Computed values

At the r2SCAN+SOC + Boltzmann transport with a constant mean free path level, the Y-Pt compound YPt2 (Fd-3m, no. 227) (r2SCAN-optimized geometry) (remark: not checked against measurements) shows a three-axis average of the transverse orbital MR at a field-mean free path product of 100 T nm of 1.5 %, a three-axis average of the transverse orbital MR at a field-mean free path product of 1000 T nm of 57 %, a longitudinal Lorentz-force magnetoresistance Δρ/ρ0 (three-axis mean, B × mean free path = 100 T nm) of 0.29 % and a longitudinal Lorentz-force magnetoresistance Δρ/ρ0 (three-axis mean, B × mean free path = 1000 T nm) of 7.9 %.

According to r2SCAN + Boltzmann transport with a constant mean free path, AuCu3-type ScPd3 (r2SCAN-optimized geometry) (remark: not checked against measurements) has a three-axis average of the transverse orbital MR at a field-mean free path product of 100 T nm of 0.96 %, a three-axis average of the transverse orbital MR at a field-mean free path product of 1000 T nm of 27 %, a longitudinal Lorentz-force magnetoresistance Δρ/ρ0 (three-axis mean, B × mean free path = 100 T nm) of 0.39 % and a longitudinal Lorentz-force magnetoresistance Δρ/ρ0 (three-axis mean, B × mean free path = 1000 T nm) of 9.8 %.

According to HSE06 + Boltzmann transport with a constant mean free path, the Li-Rh compound LiRh3 (Imm2, no. 44) (after r2SCAN structural relaxation, unit cell with a < c < b) (remark: not checked against measurements) has a three-axis average of the transverse orbital MR at a field-mean free path product of 100 T nm of 0.93 %, a three-axis average of the transverse orbital MR at a field-mean free path product of 1000 T nm of 31 %, a longitudinal Lorentz-force magnetoresistance Δρ/ρ0 (three-axis mean, B × mean free path = 100 T nm) of 0.18 % and a longitudinal Lorentz-force magnetoresistance Δρ/ρ0 (three-axis mean, B × mean free path = 1000 T nm) of 5.5 %.

According to r2SCAN+SOC + Boltzmann transport with a constant mean free path, the Lu-In compound Lu5In3 (P6_3/mcm, no. 193) (r2SCAN-optimized geometry) (remark: not checked against measurements; a lower, magnetic state may exist) has a three-axis average of the transverse orbital MR at a field-mean free path product of 100 T nm of 3.9 %, a three-axis average of the transverse orbital MR at a field-mean free path product of 1000 T nm of 96 %, a longitudinal Lorentz-force magnetoresistance Δρ/ρ0 (three-axis mean, B × mean free path = 100 T nm) of 1.5 % and a longitudinal Lorentz-force magnetoresistance Δρ/ρ0 (three-axis mean, B × mean free path = 1000 T nm) of 25 %.